Relaxed structures from a DFT study of the aqueous equilibrium [Fe(C3H4N2)2(H2O)4]³⁺ ⇌ [Fe(C3H4N2)2(OH)(H2O)3]²⁺ + H⁺; ligand, in any protonation state: pyrazole

They can include metastable forms and fragments. Learned potentials proposed many of the starting structures.

A dissolved species (6 C, 1 Fe, 15 H, 4 N and 4 O atoms, charge +2, sextet), relaxed in B3LYP-D4 in a continuum of water:
30
pbc="F F F"
Fe -0.331 0.336 -0.959
C 2.97 1.713 1.231
C 3.314 0.367 1.351
C 2.322 -0.325 0.642
N 1.438 0.542 0.125
N 1.848 1.77 0.493
H 3.436 2.618 1.613
H 4.167 -0.05 1.881
H 2.199 -1.394 0.48
C -2.001 -1.953 2.174
C -2.559 -0.733 2.552
C -2.132 0.178 1.575
N -1.368 -0.449 0.665
N -1.301 -1.736 1.047
H -2.052 -2.944 2.62
H -3.188 -0.535 3.416
H -2.33 1.243 1.478
O -0.737 2.12 -0.74
O 0.643 0.654 -2.837
O 0.178 -1.75 -1.376
O -2.025 -0.16 -2.189
H 1.297 2.583 0.216
H -0.761 -2.396 0.485
H -1.27 2.6 -1.394
H 1.315 -0.003 -3.084
H 1.069 1.523 -2.928
H -0.343 -2.145 -2.094
H 1.104 -1.979 -1.56
H -2.889 0.069 -1.808
H -2.011 0.237 -3.076

A dissolved species (6 C, 1 Fe, 13 H, 4 N and 3 O atoms, charge +2, sextet), relaxed in B3LYP-D4 in a continuum of water:
27
pbc="F F F"
Fe -0.171 -1.149 0.303
C 2.337 1.479 2.394
C 2.116 2.317 1.301
C 1.243 1.607 0.47
N 0.951 0.413 1.022
N 1.628 0.359 2.186
H 2.94 1.601 3.292
H 2.531 3.307 1.135
H 0.816 1.891 -0.488
C -0.766 0.743 -3.384
C -1.749 1.459 -2.701
C -1.746 0.934 -1.405
N -0.822 -0.039 -1.306
N -0.24 -0.137 -2.517
H -0.412 0.796 -4.412
H -2.379 2.253 -3.096
H -2.348 1.203 -0.539
O 0.894 -2.302 -0.607
O -2.157 -1.542 0.673
O 0.114 -2.029 2.214
H 0.546 -3.126 -0.989
H -2.398 -2.233 1.314
H 0.384 -2.963 2.209
H 1.549 -0.471 2.776
H -0.573 -1.942 2.898
H -2.786 -1.605 -0.066
H 0.496 -0.824 -2.676

A dissolved species (6 C, 1 Fe, 15 H, 4 N and 4 O atoms, charge +2, sextet), relaxed in B3LYP-D4 in a continuum of water:
30
pbc="F F F"
Fe 0.981 0.431 0.213
C -2.736 1.984 1.383
C -3.131 1.735 0.07
C -1.993 1.209 -0.557
N -0.975 1.147 0.316
N -1.445 1.62 1.484
H -3.273 2.387 2.24
H -4.111 1.909 -0.368
H -1.855 0.874 -1.583
C -0.504 -3.349 -0.941
C -0.347 -3.645 0.412
C 0.195 -2.482 0.976
N 0.357 -1.544 0.027
N -0.072 -2.09 -1.125
H -0.886 -3.937 -1.774
H -0.593 -4.576 0.916
H 0.473 -2.268 2.005
O 1.812 2.377 -0.079
O 0.842 0.466 -1.975
O 2.988 -0.227 -0.159
O 1.153 0.521 2.046
H 1.559 2.838 -0.896
H 2.029 0.57 2.462
H 1.701 0.404 -2.425
H 3.578 0.413 -0.592
H 3.104 -1.067 -0.636
H 1.642 3 0.647
H -0.831 1.636 2.299
H -0.038 -1.536 -1.981
H 0.374 1.202 -2.404

A dissolved species (6 C, 1 Fe, 15 H, 4 N and 4 O atoms, charge +2, sextet), relaxed in B3LYP-D4 in a continuum of water:
30
pbc="F F F"
Fe 0.413 -0.534 -0.776
C 2.258 1.868 2.119
C 1.778 0.938 3.041
C 1.107 -0.023 2.271
N 1.177 0.301 0.97
N 1.877 1.449 0.9
H 2.833 2.783 2.243
H 1.899 0.958 4.121
H 0.581 -0.922 2.583
C -3.137 1.686 -0.583
C -3.621 0.635 0.194
C -2.568 -0.29 0.25
N -1.517 0.169 -0.448
N -1.882 1.365 -0.943
H -3.59 2.623 -0.901
H -4.602 0.554 0.655
H -2.511 -1.252 0.753
O -0.376 -1.677 -2.422
O -0.101 -2.295 0.346
O 0.93 0.947 -1.759
O 2.215 -1.609 -1.205
H 2.032 1.88 -0.012
H -1.218 1.894 -1.51
H -1.029 -1.215 -2.975
H 0.293 -2.025 -3.035
H -0.486 -3.012 -0.186
H 0.589 -2.707 0.892
H 1.183 0.867 -2.693
H 3.002 -1.051 -1.321
H 2.469 -2.304 -0.573

A dissolved species (6 C, 1 Fe, 15 H, 4 N and 4 O atoms, charge +2, sextet), relaxed in B3LYP-D4 in a continuum of water:
30
pbc="F F F"
Fe 0.944 0.047 0.283
C -2.005 2.988 0.763
C -2.631 2.07 1.605
C -1.785 0.951 1.614
N -0.717 1.178 0.833
N -0.87 2.415 0.327
H -2.283 3.992 0.448
H -3.571 2.196 2.135
H -1.889 0.004 2.138
C -0.896 -1.578 -3.113
C -1.351 -2.577 -2.253
C -0.821 -2.245 -0.998
N -0.093 -1.121 -1.091
N -0.151 -0.734 -2.379
H -1.049 -1.412 -4.178
H -1.981 -3.426 -2.505
H -0.926 -2.749 -0.041
O 0.399 -1.367 1.806
O 2.622 -1.273 -0.022
O 2.144 0.891 1.838
O 1.432 1.32 -0.971
H -0.163 2.781 -0.312
H 0.339 0.113 -2.667
H 0.309 -1.042 2.718
H 0.965 -2.155 1.858
H 3.472 -0.942 0.312
H 2.783 -1.536 -0.944
H 2.554 0.271 2.464
H 2.855 1.481 1.537
H 2.364 1.458 -1.206

A dissolved species (6 C, 1 Fe, 13 H, 4 N and 3 O atoms, charge +2, sextet), relaxed in B3LYP-D4 in a continuum of water:
27
pbc="F F F"
Fe 0.799 -0.192 -0.882
C 1.828 0.321 3.149
C 0.458 0.169 3.36
C -0.091 0.019 2.082
N 0.882 0.08 1.152
N 2.036 0.261 1.824
H 2.657 0.468 3.839
H -0.067 0.168 4.311
H -1.128 -0.126 1.788
C -3.302 -1.034 -0.76
C -3.443 0.352 -0.68
C -2.139 0.854 -0.753
N -1.262 -0.16 -0.871
N -1.989 -1.294 -0.873
H -4.033 -1.839 -0.748
H -4.368 0.915 -0.581
H -1.782 1.882 -0.721
O 0.679 1.243 -2.352
O 2.854 0.331 -0.876
O 1.015 -1.95 -1.271
H 3.456 -0.277 -1.338
H 1.045 -2.271 -2.189
H 1.468 1.454 -2.882
H 2.912 0.335 1.306
H -1.525 -2.198 -0.956
H -0.085 1.259 -2.954
H 3.125 1.233 -1.122

A dissolved species (6 C, 1 Fe, 15 H, 4 N and 4 O atoms, charge +2, sextet), relaxed in B3LYP-D4 in a continuum of water:
30
pbc="F F F"
Fe 0.897 0.363 0.226
C -2.942 2.045 0.306
C -2.852 2.039 -1.086
C -1.58 1.518 -1.364
N -0.942 1.23 -0.219
N -1.784 1.556 0.779
H -3.737 2.358 0.98
H -3.606 2.366 -1.796
H -1.095 1.336 -2.32
C -0.569 -3.489 0.987
C -0.605 -3.633 -0.399
C -0.121 -2.416 -0.902
N 0.188 -1.592 0.111
N -0.091 -2.26 1.245
H -0.848 -4.164 1.795
H -0.937 -4.5 -0.963
H 0.017 -2.095 -1.932
O 1.75 2.338 0.053
O 1.297 0.275 -1.883
O 2.927 -0.283 0.391
O 0.616 0.392 2.057
H 1.22 3.056 0.441
H 1.174 0.926 2.644
H 1.647 1.097 -2.265
H 3.555 0.073 -0.26
H 3.336 -0.145 1.263
H 2.642 2.434 0.428
H -1.492 1.41 1.746
H 0.062 -1.799 2.143
H 1.873 -0.437 -2.207

A dissolved species (6 C, 1 Fe, 15 H, 4 N and 4 O atoms, charge +2, sextet), relaxed in B3LYP-D4 in a continuum of water:
30
pbc="F F F"
Fe -0.608 1.003 -0.176
C -2.608 -2.682 -0.29
C -1.336 -3.246 -0.193
C -0.459 -2.155 -0.142
N -1.151 -1.005 -0.201
N -2.45 -1.348 -0.29
H -3.598 -3.13 -0.356
H -1.085 -4.303 -0.165
H 0.626 -2.14 -0.067
C 3.184 -0.302 1.302
C 3.543 -0.298 -0.043
C 2.4 0.158 -0.719
N 1.415 0.413 0.156
N 1.912 0.128 1.373
H 3.734 -0.574 2.201
H 4.499 -0.585 -0.472
H 2.236 0.309 -1.783
O -0.661 1.077 1.983
O 0.182 2.98 -0.142
O -2.362 1.591 -0.312
O -0.254 0.968 -2.252
H -3.155 -0.613 -0.354
H 1.319 0.256 2.193
H -0.711 1.977 2.35
H -1.397 0.585 2.385
H 1.088 3.125 -0.464
H -0.367 3.679 -0.535
H -2.845 1.878 0.478
H -0.229 1.837 -2.687
H -0.86 0.419 -2.778

A dissolved species with 12 outer waters (6 C, 1 Fe, 39 H, 4 N and 16 O atoms, charge +2, sextet), relaxed in B3LYP-D4 in a continuum of water:
66
pbc="F F F"
Fe -0.039 -0.462 0.37
C 2.021 1.698 3.417
C 0.88 1.42 4.17
C 0.067 0.656 3.317
N 0.675 0.483 2.135
N 1.854 1.127 2.212
H 2.927 2.253 3.654
H 0.667 1.735 5.188
H -0.917 0.23 3.494
C -3.67 1.695 0.499
C -4.121 0.629 1.276
C -3.025 -0.241 1.358
N -1.983 0.263 0.679
N -2.393 1.439 0.169
H -4.162 2.606 0.162
H -5.106 0.503 1.718
H -2.934 -1.195 1.87
O -0.739 -1.596 -1.262
O -0.546 -2.108 1.582
O 0.477 0.974 -0.688
O 1.869 -1.425 0.099
H 2.527 1.081 1.427
H -1.79 2.016 -0.439
H -1.472 -1.142 -1.758
H -0.026 -1.798 -1.912
H -1.188 -2.775 1.206
H 0.244 -2.593 1.92
H 0.65 0.823 -1.637
H 2.598 -0.751 0.043
H 2.079 -2.037 0.85
O -2.742 -0.37 -2.598
H -2.197 0.276 -3.118
H -3.296 0.188 -2.03
O -2.36 -3.824 0.639
H -2.884 -3.438 -0.105
H -1.953 -4.623 0.271
O -1.132 1.477 -3.789
H -1.27 1.723 -4.715
H -0.188 1.177 -3.722
O -1.403 3.353 -1.769
H -2.134 3.957 -1.966
H -1.335 2.762 -2.556
O 3.619 0.614 0.034
H 3.55 1.22 -0.747
H 4.565 0.492 0.203
O 1.926 -2.984 2.287
H 2.244 -3.896 2.354
H 2.222 -2.519 3.112
O 3.167 2.308 -2.068
H 3.868 2.863 -2.441
H 2.521 2.923 -1.634
O 1.611 -1.99 -2.594
H 1.941 -2.796 -3.018
H 1.945 -1.998 -1.671
O 1.207 3.519 -0.603
H 0.422 3.846 -1.084
H 0.957 2.565 -0.467
O 2.646 -1.622 4.527
H 2.081 -0.838 4.633
H 3.546 -1.265 4.473
O -3.935 -2.729 -1.346
H -4.284 -3.382 -1.972
H -3.521 -2.043 -1.904
O 1.416 0.643 -3.445
H 1.619 -0.293 -3.225
H 2.135 1.196 -3.066
